{"compound": "Ag(AsF6)2", "space_group": "P-1", "system": "(100) surface, ending in F over 2 F, from the bulk band edges", "method": "hybrid DFT (HSE06)", "electron affinity (EA) [eV]": 8.55}
{"compound": "Bi2OSe2", "space_group": "P4/nmm", "system": "bismuth vacancy diffusion, ion charge: 3, path: the easiest that leads in all three directions", "method": "r²SCAN+rVV10 on a learned potential's paths", "activation energy for migration in all three dimensions [eV]": 4.68}